Calculated properties

Crystal	Symmetry	System	Method	Remark	Result
Ti$_2$TaMo$_3$	Cmm2	-	PET-OMAD-S (machine-learned potential)	-	formation energy per atom -0.1 eV/atom
CaCoSn	P4/nmm	-	SevenNet-l3i5 (machine-learned potential)	-	average volume per atom 23 Å³/atom
Zr3Nb2WN6	P3m1	-	vdW-DF2	-	formation energy per atom -1.1 eV/atom
MgTaN$_2$	I4$_1$/amd	-	SG4	-	average volume per atom 10 Å³/atom
Ta4TiVN6	P-6	-	r2SCAN+SOC	-	formation energy per atom -1.4 eV/atom
ordered Sc$_{0.25}$In$_{0.5}$Al$_{0.25}$N	Amm2	P = 10 GPa	PBEsol on HSE06 bands + spin-orbit coupling	-	direction-averaged μ$_e$ at 300 K 801.0 cm2/V·s; 300 K hole mobility μ$_p$, avg. over crystal directions 16.84 cm2/V·s
Au$_3$TeSe$_3$Br	R3m	-	DFT-r2SCAN	-	hole effective mass m$_h$* harmonically averaged over directions 1.019 m₀
ordered Ga$_{0.5}$Al$_{0.5}$P$_{0.5}$Sb$_{0.5}$	R3m	-	PET-MAD-S 1.6 (machine-learned potential)	-	frequency of the lowest Γ-point optical mode (negative values denote imaginary frequencies) 74.18 1/cm; average κ$_L$ at 300 K 29.47 W/(m·K); κ$_{lat}$ ⊥ c at 300 K 32.71 W/(m·K); κ$_L$,c(300 K) 22.99 W/(m·K); directionally averaged lattice thermal conductivity at 300 K without isotope scattering 30.08 W/(m·K)
CaPdGa$_2$Ge	I4mm	-	DFT-r2SCAN	-	formation energy per atom -0.6 eV/atom
Ba$_2$AgAu	P3m1	-	MACE-MPA-0 (machine-learned potential)	-	frequency of the lowest Γ-point optical mode (negative values denote imaginary frequencies) 29.56 1/cm
Cs3TeO4H	P-43m	-	DFT-HSE06	-	frequency of the lowest Γ-point optical mode (negative values denote imaginary frequencies) 39.32 1/cm
Y2HfNbSi2	P-4m2	-	r2SCAN+D3(BJ)-ATM	-	average volume per atom 21 Å³/atom
Mg2Hg3S5	R-3m	-	DFT-PBEsol	-	average volume per atom 19 Å³/atom
BaCaPBr	R$\bar{3}$m	-	PET-OMat-S (machine-learned potential)	doubtful: it relaxed to a cell whose proportions differ from the given one's by over 8%	bulk modulus K 12 GPa
SrScGa	P4/nmm	in the unit cell of SrScSn	DFT-PBEsol	doubtful	electrical resistivity at 300 K 109 μΩ·cm
GaVO4	I-4	-	GAM	doubtful	hole effective mass m$_h$* harmonically averaged over directions 4.816 m₀